Simulation summary

1. tantalum(IV) carbide (TaC) [Fm-3m, No. 225], calcium diffusion via vacancies, on Ta's site, paired with a vacancy of Ta: RPBE on r²SCAN geometries (remark: not checked against measurements; a saddle isn't fully relaxed; activation energies built on it missed their lab check) migration barrier in all three dimensions 5.27 eV, energy of the highest solute–vacancy exchange transition state above the lowest-energy solute–vacancy pair 4.05 eV
2. diffusion of the Al self-interstitial along the coincidence interface of NiAl(110) with N-terminated wurtzite AlN(000-1), matched at 8:11 surface cells, rotated by 12.4°, AlN strained by 3.7% and -2.7%: RPBE (remark: the same calculation in r2SCAN missed its lab check; an idealized interface; the defect's lowest form includes an antisite, and might come apart; a path might leave an antisite behind; may depend on the cell's width) [001] migration barrier 2.32 eV, excess migration barrier over bulk for the easiest direction 1.36 eV, migration barrier in the easiest direction minus the bulk's, plus the segregation energy -3.34 eV
3. aluminium arsenide (AlAs), interstitial germanium (Ge_{i}) diffusion, path: the lowest for long-range travel, charge +2: HSE (remark: not checked against measurements) migration energy 1.66 eV, ΔV_m (> 0 if the migration barrier rises under compression) 7.6 Å³, dE_m/dε for in-plane biaxial strain, (001) plane (ε > 0 in tension) -38 meV/%, lower limit over orientations of the slope of hopping barrier versus tensile strain, uniaxial loading along [110] -55 meV/%, maximum strain derivative of the migration barrier over orientations, uniaxial stress along [110] (tensile strain positive) 18 meV/%
4. Ti5Si3 [P63/mcm], La migration by the vacancy mechanism, on Ti's site, paired with a vacancy of Ti: r²SCAN (remark: not checked against measurements; an upper bound; activation energies built on it missed their lab check) migration barrier E_m (∥ [001]) 3.14 eV, upper bound on the migration barrier for three-dimensional diffusion 4.74 eV, energy of the highest solute–vacancy exchange transition state above the lowest-energy solute–vacancy pair 0.77 eV
5. Mo3Al [Pm-3n, No. 223], silver diffusion via vacancies, on Mo's site, paired with a vacancy of Mo: RPBE on r²SCAN geometries (remark: not checked against measurements; an upper bound; activation energies built on it missed their lab check) migration barrier E_m (∥ [010]) 3.49 eV, upper bound on the migration barrier for three-dimensional diffusion 3.96 eV, energy of the highest solute–vacancy exchange transition state above the lowest-energy solute–vacancy pair 2.28 eV
6. TiAlN2 [I41/amd], Cd migration by the vacancy mechanism, an ordered alloy, on N's site, paired with a vacancy of N: RPBE on r²SCAN geometries (remark: not checked against measurements; activation energies built on it missed their lab check) E_m in the (001) plane 3.23 eV, upper bound on the migration barrier for three-dimensional diffusion 3.33 eV
7. molybdenum monophosphide (MoP) [P-6m2, No. 187], iron diffusion via vacancies, on P's site, paired with a vacancy of P: RPBE on r²SCAN geometries (remark: not checked against measurements; an upper bound; activation energies built on it missed their lab check) E_m in the (001) plane 1.71 eV, upper bound on the migration barrier for three-dimensional diffusion 3.23 eV, energy of the highest solute–vacancy exchange transition state above the lowest-energy solute–vacancy pair 0.66 eV
8. zirconium (Zr) [P6_3/mmc, No. 194], interstitial iridium (Ir_{i}) diffusion: r²SCAN (remark: not checked against measurements; a lower path may be missing; activation energies built on it missed their lab check) migration barrier in all three dimensions 0.25 eV
9. rhodium monosilicide (RhSi) [Pnma, No. 62], lanthanum diffusion via vacancies, on Si's site, paired with a vacancy of Si, axes b < a < c: PBEsol on r²SCAN geometries (remark: not checked against measurements; activation energies built on it missed their lab check) migration barrier E_m (∥ [010]) 2.26 eV, upper bound on the migration barrier for three-dimensional diffusion 3.01 eV, energy of the highest solute–vacancy exchange transition state above the lowest-energy solute–vacancy pair 2.26 eV
10. gold (Au) [Fm-3m, No. 225], beryllium diffusion via vacancies, on Au's site, paired with a vacancy of Au: RPBE on r²SCAN geometries (remark: not checked against measurements) migration barrier in all three dimensions 0.14 eV, energy of the highest solute–vacancy exchange transition state above the lowest-energy solute–vacancy pair 0.14 eV, solute–vacancy binding energy (positive = attractive) 0.11 eV
11. IrSi [Pnma], Cd migration by the vacancy mechanism, on Si's site, paired with a vacancy of Si, axes b < a < c: PBEsol on r²SCAN geometries (remark: not checked against measurements; an upper bound; activation energies built on it missed their lab check) migration barrier E_m (∥ [010]) 1.40 eV, upper-bound migration barrier for diffusion in the (001) plane 2.28 eV, upper bound on the migration barrier for three-dimensional diffusion 2.44 eV, energy of the highest solute–vacancy exchange transition state above the lowest-energy solute–vacancy pair 0.40 eV
12. tungsten hemicarbide (W2C) [P-31m, No. 162], niobium diffusion via vacancies, on W's site, paired with a vacancy of W: optB86b-vdW on r²SCAN geometries (remark: not checked against measurements; activation energies built on it missed their lab check) migration barrier in all three dimensions 3.03 eV, energy of the highest solute–vacancy exchange transition state above the lowest-energy solute–vacancy pair 2.96 eV
13. dinickel silicide (Ni2Si) [Pnma, No. 62], interstitial antimony (Sb_{i}) diffusion, axes b < a < c: r²SCAN (remark: not checked against measurements; the whole cell distorts, so it may depend on the cell's size) migration barrier E_m (∥ [010]) 2.09 eV, migration barrier in all three dimensions 2.28 eV, solution energy at the highest saddle point, relative to bulk Sb 7.74 eV
14. cubic yttrium(III) oxide [Ia-3, No. 206], migration of the Be_{Y}–Va_{Y} pair, path: the lowest for long-range travel, charge -4: r²SCAN (remark: the pair may not be bound; not checked against measurements) migration energy 2.40 eV
15. titanium (Ti) [P6_3/mmc, No. 194], sodium diffusion via vacancies, on Ti's site, paired with a vacancy of Ti: optB86b-vdW on r²SCAN geometries (remark: not checked against measurements; a structure wasn't relaxed in its final electronic state) migration barrier in all three dimensions 0.68 eV, energy of the highest solute–vacancy exchange transition state above the lowest-energy solute–vacancy pair 0.14 eV, solute–vacancy binding energy (positive = attractive) 0.36 eV
16. niobium subnitride (Nb2N) [P-31m, No. 162], interstitial chromium (Cr_{i}) diffusion: RPBE on r²SCAN geometries (remark: not checked against measurements) E_m in the (001) plane 0.82 eV, migration barrier in all three dimensions 0.97 eV, solution energy at the highest saddle point, relative to bulk Cr 6.02 eV, relative energy of the true interstitial configuration, referenced to the most stable configuration with the atom on a host site 0.08 eV, activation energy for migration as a true interstitial, with no stop on a host atom's site 0.74 eV